Calculations on TiRh3Al2 in Cmmm with r²SCAN-L yield a calculated density of 8.16 g/cm³. With r²SCAN, we obtain for ordered Mg₀.₆Zn₀.₄O in R3̄m a calculated density of 4.99 g/cm³, an E_hull (compound itself excluded from the hull) of 40 meV per atom and a cohesive energy of 4.62 eV/atom. Calculations on TaNbC2 in P63/mmc with r²SCAN yield a calculated density of 11.07 g/cm³, an E_hull (compound itself excluded from the hull) of 13 meV per atom, a cohesive energy of 8.08 eV/atom and a density of states at the Fermi level of 0.22 per eV per atom. Calculations on O₃₂TeTi₁₅ in Fmm2 with r²SCAN yield a calculated density of 4.43 g/cm³, an E_hull (compound itself excluded from the hull) of 38 meV per atom and a cohesive energy of 6.55 eV/atom.